crystal; symmetry; case; functional; remark; result
H₂O(ads) → OH(ads) + H(ads) on Rh(111) at a F precoverage of 11.9 nm⁻²; -; 1.01 nm² of surface per periodic cell; RPBE//rev-vdW-DF2; not checked against measurements; reaction energy (each species adsorbed separately) 2.12 eV
gas-phase abstraction pathway from Ga(C₂H₅)₃ + Cl to Ga(CH₃CH)(C₂H₅)₂ + HCl; -; -; ωB97X-D3(BJ); -; "C-H distance (reacting bond in the first reactant) 1.11 Å; C-H Mayer bond order (reacting bond in the first reactant) 0.92; Hirshfeld charge on the Ga in the first reactant 0.50 e; Hirshfeld charge on the C at the reaction site in the first reactant -0.23 e"
the reaction Mo(C6H6)2* → Mo(C6H6)* + C6H6* on Si-terminated tetragonal MoSi2(112) precovered with 3.6 N(CH3)2 per nm²; -; 1.65 nm² cell; RPBE//rev-vdW-DF2; "the barrier may be too high, as the path starts above the reactants' lowest state; only an estimate, as no saddle converged"; energy of the transition state relative to the gas-phase reactant 4.59 eV
amorphous gallium-zinc oxide (1:2 Ga:Zn); -; "Ga atom (neighbours O at 1.84, 1.87, 1.88 and 1.88 Å; nearest metal Zn at 2.87 Å; 2.49 Å from the defect) at interstitial H (charge +1; as a hydroxyl; nearest metals Zn at 2.3 Å, Zn at 2.4 Å, Ga at 2.5 Å, Zn at 2.8 Å and Zn at 3.0 Å)"; HSE06 on r2SCAN geometries; "such values missed their lab check; a learned potential made the glass; the sign means little, as η is near 1"; "quadrupole coupling C_Q of ⁷¹Ga -13.5 MHz; field-gradient asymmetry η 0.97"
amorphous indium-zinc oxide (1:3 In:Zn); -; "Zn atom (neighbours O at 1.91, 1.98 and 2.06 Å; H at 1.65 Å; nearest metal Zn at 2.69 Å; 1.65 Å from the defect) at an O vacancy holding one H (charge +1; as H on metal; the missing O was bonded to 1 In and 3 Zn; nearest metals Zn at 2.0 Å, Zn at 2.1 Å, In at 2.4 Å, Zn at 2.8 Å and Zn at 3.4 Å)"; HSE06 ΔSCF on r2SCAN geometries; "not checked against measurements; a learned potential made the glass; without the cell's charged background, about 0.2 eV higher per unit of positive charge"; core-level Zn 2p binding-energy shift (relative to its element's mean in the defect-free film) 0.52 eV
Ta diffusion in the Ir bulk; -; -; r2SCAN; this method missed its lab check; "energy of the substitutional Ta above the most stable state of Ta there 0.00 eV; energy of the pair of substitutional Ta and a vacancy on Ir sites above the most stable state of Ta there 1.54 eV"
protolytic elimination of H₂ from GeH(OCH₃)₃ + CH₃OH to form Ge(OCH₃)₄ in the gas phase; -; -; r2SCAN-D4//ωB97X-D3(BJ); the same calculation in ωB97M-V missed its lab check on activation energies; activation enthalpy at 298 K (from separated reactants, singlet path) 111.5 kJ/mol
Si₂W; No. 139; W self-interstitial (Wᵢ); PBEsol; "not checked against measurements; its lowest form is W on Si's site plus Si interstitial; may not be converged with the cell's size"; "effective formation energy (stoichiometric crystal at 300 °C) 9.46 eV; binding energy (positive if they attract) (W on Si's site and Si interstitial) 1.36 eV"
O3 adsorbed on Cu(100), with half a layer of Cl in fourfold hollows (c(2×2)); -; coverage 0.99 per nm², reacted: split into O2 (unbound) and O (on Cu), 1 O-O bond opened; vdW-DF2; "not checked against measurements; other products may be lower"; reactive adsorption energy from the gas (negative if exothermic) -1.80 eV
α-Al₂O₃; -; Y replacing Al paired with Ga replacing Al (Y_Al–Ga_Al), charge +1, spin 1/2, about C1 symmetry, nucleus: Al with 6 O at 1.83 to 1.95 Å, 1.93 Å from the atom with the most spin; DD-PBE0 on HSE06 geometries; the isotropic part lacks core polarization; "isotropic ²⁷Al hyperfine coupling a -17.0 MHz; axial ²⁷Al hyperfine coupling b (A∥ = a + 2b) 1.30 MHz"
elementary step CpZrCl3* + AlCl₃* → CpZrCl2* + AlCl₄* on ZrAl₃(110) (D0_23, Al-terminated); -; -; optB88-vdW//rev-vdW-DF2; "the same calculation in rev-vdW-DF2 missed its lab check; further bonds break past the saddle"; activation barrier from the separately adsorbed reactants 0.52 eV
gas-phase protolytic ligand exchange between Co(CH₂CHCH₂)(CO)₃ and (CH₃)₃CNH₂ forming Co((CH₃)₃CNH)(CO)₃ and CH₃CHCH₂; -; -; PW6B95-D3(BJ)//ωB97X-D3(BJ); the same calculation in ωB97M-V missed its lab check on activation energies; activation enthalpy at 298 K (from separated reactants, triplet path) 127.4 kJ/mol
V_Si near the SiO₂/4H-SiC(1-100) interface; -; in 4H-SiC, 3.7 Å from interface 1, site coordinated by 4 C; HISS; "one site in one model; a metastable level in HSE06; the defect moves or rebonds away from this site; the same calculation in HSE06 missed its lab check"; transition level above valence band of 4H-SiC (+1/-1) 2.17 eV
ZB InP; -; Mn replacing In (Mn_In), q = -1, S = 5/2, approximately Td symmetry; HSE06; -; "net spin on all the In atoms 0.15 electrons; net spin on all the Mn atoms 4.70 electrons; net spin on all the P atoms 0.15 electrons"
interstitial O near the interface of amorphous HfO2 on monolayer WSe2; -; 6.8 Å into the amorphous HfO2 from interface 2, bonded to 2 Hf + 1 O at charge 0, bonded to 3 Hf at charge -2; TASK; "one site in one model; one charge is only metastable; its depth differs with its charge; the same calculation in HSE06 missed its lab check"; transition level above valence band of monolayer WSe2 (0/-2) -0.64 eV
bare m-HfO₂(001) surface; -; "Cl atom (bonded to Si, and to 2 Hf of the surface; one of 2 alike) of intact adsorbed SiCl4, surface concentration Γ = 0.95 nm⁻²"; r2SCAN ΔSCF on r2SCAN+rVV10 geometries; "not checked against measurements; the surface is metastable, as it has a lower form; at best metastable, as a reacted form is lower"; "core-level Cl 2p3/2 binding-energy shift (relative to Cl bonded to Si in gaseous SiCl4) -2.06 eV; initial-state part of the Cl 2p3/2 shift (relative to Cl bonded to Si in gaseous SiCl4) -0.45 eV; final-state (screening) part of the Cl 2p3/2 shift (relative to Cl bonded to Si in gaseous SiCl4) -1.61 eV"
amorphous In-Ga-Zn oxide (In:Ga:Zn = 10:1:1); -; "In atom (with a share of the trapped electrons; neighbours O at 2.08, 2.09 and 2.24 Å; nearest metal In at 2.92 Å; 1.36 Å from the defect) at an O vacancy (charge 0; the missing O was bonded to 4 In; nearest metals In at 1.4 Å, In at 2.1 Å, In at 2.2 Å, In at 2.5 Å and In at 3.8 Å)"; HSE06 on r2SCAN geometries; "such values missed their lab check, which had only other elements; a learned potential made the glass; it may ionize in a larger cell"; "quadrupole coupling C_Q of ¹¹⁵In 293 MHz; field-gradient asymmetry η 0.49"
bixbyite In2O3; Ia-3; W on In's site next to a vacancy of In, charge +1, spin 1/2, on the In site with 6 O at a mean 2.18 Å and the In site with 6 O at a mean 2.19 Å, about C1 symmetry, nucleus: In with 6 O at 2.10 to 2.27 Å, 2.22 Å from the atom with the most spin; r2SCAN on HSE06 geometries; this charge is never the stable one; net spin on the atom (in its Voronoi cell) -0.007 electrons
reactant complex of the gas-phase abstraction Cu(Me-amd) + CH3 → Cu(CH3NC(CH2)NCH3) + CH4; -; "doublet; Me-amd: N,N'-dimethylacetamidinate"; PW6B95-D3(BJ)//ωB97X-D3(BJ); not checked against measurements; enthalpy at 298 K relative to the separated reactants -119.8 kJ/mol
the reaction H2O* → OH* + H* on Ru(0001) precovered with 1.3 dmbd per nm²; -; 1.59 nm² cell, dmbd: 2,3-dimethylbutadiene; rev-vdW-DF2; "this method missed its lab check on clean surfaces' barriers; any barrier to entering the layer is left out"; energy of the transition state relative to the gas-phase reactant 0.10 eV
β-Si₃N₄(0001) (6.0 NH₂/nm², 6.0 NH/nm²); -; "C atom (in a molecule with no bond to the surface; bonded to 3 C and Hf; one of 2 alike) of intact adsorbed Hf(MeCp)2Me(OMe), surface concentration Γ = 0.67 nm⁻²"; PBEsol ΔSCF on r2SCAN+rVV10 geometries; not checked against measurements; core-level C 1s binding-energy shift (relative to C bonded to 3 C and Hf in gaseous Hf(MeCp)2Me(OMe)) -1.04 eV
3C-SiC; F-43m; Li on Si's site, charge -1, 2 unpaired electrons, no free-carrier scattering, 1e20 defects/cm³; PBEsol (partly with r2SCAN force constants) + T-matrix and Boltzmann transport; "the same calculation in r2SCAN missed its lab check on dopants that give free carriers; the defect's scattering is probably a little low; leaves out scattering by the defect's spin or reorientation; may not be converged in the phonon mesh; rough, as its electronic state depends on the k-points; sensitive to a small gap between the defect's levels"; "reduction of the lattice thermal conductivity at 300 K 55 %; added thermal resistivity at 300 K 2.5 m K/kW"
an O vacancy near the interface of Al2O3 on In0.5Ga0.5As(110); -; 0.3 Å into the amorphous Al2O3 from interface 1, the upper (110) face of In0.5Ga0.5As against Al2O3; HISS; "one site in one model; shallow levels aren't counted; includes a wider rearrangement of the stack; the carrier is trapped on other atoms nearby"; "stable charge with the Fermi level at the VBM of In0.5Ga0.5As 1 e; stable charge with the Fermi level at the CBM of In0.5Ga0.5As 0.00 e"
CW₂; No. 162; Zr replacing W (Zr_W); PBEsol on r2SCAN geometries; not checked against measurements; solution energy (against bulk Zr and bulk W) -1.22 eV
In-Ga-Zn oxide (amorphous, 3:1:1 metal atomic ratio); -; "In atom (bonded to 6 O; 3.92 Å from the defect) at an O vacancy with one H 4.0 Å away (charge -1; as H on metal; the missing O was bonded to 2 In and 2 Zn; the metals nearest to the vacant site are Ga at 1.6 Å, In at 1.6 Å, Zn at 2.1 Å, Ga at 3.2 Å and Zn at 3.4 Å)"; r2SCAN; "such values missed their lab check, which had only other elements; a learned potential made the glass; it may ionize in a larger cell; metals trap two of the electrons, and in HSE06 such forms are almost never as stable as charge +1"; "quadrupole coupling C_Q of ¹¹⁵In 158 MHz; field-gradient asymmetry η 0.60"
Si–O bond cleavage by HF in the low-k organosilicate cluster model Si(CH₃)(OH)₂-OSiH₃ in aqueous solution; -; 2 additional explicit water molecules, 1 M etchant, associative mechanism; DLPNO-CCSD(T)/CBS//B3LYP-D4 plus ωB97M-V/SMD solvation; this method missed its lab check; "Gibbs energy barrier at 25 °C (largest rise from the reactants or any minimum reached first) 79.6 kJ/mol; log10 of the Eyring rate per bond in s⁻¹ (25 °C, 1 mol/L of etchant) -1.2"
wurtzite AlN; -; H in an interstitial position paired with Ge replacing Al (Hᵢ–Ge_Al), charge -1, spin 1/2, about Cs symmetry, nucleus: N with 3 Al at 1.84 Å, 2.3 Å from the atom with the most spin; PBEsol on HSE06 geometries; this charge is never the stable one; "isotropic ¹⁴N hyperfine coupling a 63.7 MHz; axial ¹⁴N hyperfine coupling b (A∥ = a + 2b) 6.30 MHz; quadrupole coupling eQVzz/h of ¹⁴N 0.93 MHz; net spin on the atom (in its Voronoi cell) 0.152 electrons"
aqueous conversion of [Ba(C2H4O7P2)(H2O)4]²⁻ (distorted capped trigonal prismatic, singlet, ligand bound by 3 phosphoryl O, protonated at alcohol O) to [Ba(C2H4O7P2)(H2O)6]²⁻ (dodecahedral, singlet, ligand bound by 2 phosphoryl O, protonated at alcohol O); -; "balanced by liquid water; ligand, in any protonation state: 1-hydroxyethane-1,1-diphosphonate"; LC-ωPBE-D3(BJ)/SMD//B3LYP-D4 with no outer waters; not checked against measurements; standard Gibbs energy change at 25 °C 18.1 kJ/mol
BN; No. 186; wurtzite-type, sheared along [1-100] on (0001) with the remaining stresses relaxed to zero; r2SCAN; -; "strain energy (at 21% shear strain) 265.0 meV/atom; strain energy (at 24.5% shear strain) 350.8 meV/atom"
amorphous indium-zinc oxide (2:1 In:Zn); -; "Zn atom (bonded to 4 O; 3.75 Å from the defect) at an O vacancy holding two H (charge 0; as two H on metals; the missing O was bonded to 4 In; nearest metals In at 2.1 Å, In at 2.3 Å, In at 2.4 Å, In at 2.8 Å and Zn at 3.7 Å)"; LAK on r2SCAN geometries; "such values missed their lab check; a learned potential made the glass"; quadrupole coupling C_Q of ⁶⁷Zn 19.2 MHz
hydroxylated m-ZrO₂(-111) at a bridging OH coverage of 4.5 nm⁻²; -; "surface Zr atom (bonded to 6 O, and to O of the adsorbate; 1.7 Å below the adsorbate-free surface's top heavy atom) beside intact adsorbed acetone, surface concentration Γ = 0.75 nm⁻²"; r2SCAN+rVV10; a bond of the surface opens; "shortest bond length Zr-O 2.08 Å; longest bond length Zr-O 2.33 Å; bond length Zr-O (to the adsorbate) 2.03 Å"
bare (111)-oriented aluminum surface; -; ordered monolayer of the thiol C11H24S (R-SH → RS* + ½ H2, R = undecyl), Γ = 4.84 molecules nm⁻², 1/cell; rev-vdW-DF2; not checked against measurements; work function of the uncoated surface 4.32 eV